DFT results

compound	space group	case	theory	mean atomic volume [A^3/atom]
hexagonal RbAlPH	P6₃mc, hexagonal	-1.5% (0001) biaxial strain	HSE06 hybrid DFT	21